Computed values

Formula, Case, Theory, Ba–F bond length [angstrom], Ba–OH distance [angstrom], Shortest Ba–OH2 bond length [angstrom], Longest Ba–OH2 bond length [angstrom]
aqueous [BaF(OH)(H2O)7], "distorted tricapped trigonal prismatic, singlet", B3LYP-D4/C-PCM with no outer waters, 2.723, 2.630, 2.871, 3.028